First-principles data

Q: What does DFT-LDA give for cubic PdGeSe (P2₁3)?
A: The atomic volume is 17.8 A^3/atom.

Q: What does r²SCAN+rVV10 give for TeSe2 (P-3m1)?
A: The atomic volume is 27.4 A^3/atom.